Simulation summary

| Crystal | Case | Functional | Remark | Minimum hydrogen ion kinetic energy to reach the recoil threshold for any stable defect [eV] | Minimum helium ion kinetic energy to reach the recoil threshold for any stable defect [eV] | Minimum boron ion kinetic energy to reach the recoil threshold for any stable defect [eV] | Minimum fluorine ion kinetic energy to reach the recoil threshold for any stable defect [eV] | Minimum argon ion kinetic energy to reach the recoil threshold for any stable defect [eV] | Minimum arsenic ion kinetic energy to reach the recoil threshold for any stable defect [eV] |
|---|---|---|---|---|---|---|---|---|---|
| ordered In0.5Ga0.5As | Ga knock-on, near-[001] kick (about 3° off) in CuAu-ordered zinc blende, 144-atom cell, T = 0 K, struck atom bonded to 4 As, 55° from the nearest bond, line passing 1.9 Å from the As atom 4.6 Å ahead | r2SCAN molecular dynamics | not checked against measurements; from the kinematics of one head-on collision with a free atom | 244 | 66.7 | 29.5 | 20.4 | 14.8 | 13.7 |